Computed values

HSE06 run on c-elemental silicon, vacancy–fluorine defect pair (V_Si–F_i), charge 0, spin 1/2, about Cs symmetry, nucleus: Si with 3 Si at 2.32 to 2.33 Å, with the most spin (remark: the isotropic part lacks core polarization) finished: isotropic part of the ²⁹Si hyperfine tensor = -281 MHz, anisotropic HF interaction constant b for ²⁹Si (defined by A∥ = a + 2b) = -62.4 MHz